{"formula": "InSb3Se3TeS2", "case": "nanosheet", "xc": "DFT (PBEsol)", "mixing energy relative to isostructural InSb3Se3Te3 and InSb3Se3S3 sheets [meV/atom]": 25.49}